Zn4ZrSnSiGeN8 [P1] by DFT-LDA (remark: doubtful: it includes the strain energy of another functional's geometry) → ΔE_mix vs. P1 Zn4Sn2SiGeN8 and P1 Zn4Zr2SiGeN8 0.452 meV atom⁻¹